Calculated properties

Formula, Space group, Theory, Calculated VBM–CBM gap [eV]
monoclinic InAlBP3, "Cm, monoclinic", DD-PBE0, 1.06